First-principles data

PBEsol on HSE06 geometries gives In at the Sn position next to In at the Sn position (In(Sn)–In(Sn)) in rutile O2Sn (P4_2/mnm) (charge -1, spin 1/2, about Cs symmetry, nucleus: In with 6 O at 2.09 to 2.25 Å, part of the defect, 2.25 Å from the atom with the most spin) (remark: the isotropic part lacks core polarization) an isotropic part of the ¹¹⁵In hyperfine interaction of -66.4 MHz and an axial component of the ¹¹⁵In hyperfine tensor, (A∥ − a_iso)/2 of -1.27 MHz. DFT-r2SCAN gives an O atom (bonded to 2 Ga and 1 Zn at 1.83 to 1.99 Å) in amorphous Ga-Zn-O with Ga:Zn = 1:1 (no defects, quench #6) (remark: such values missed their lab check; a learned potential made the glass) a ¹⁷O quadrupole coupling constant (C_Q) of 5.91 MHz and a η_Q of 0.30.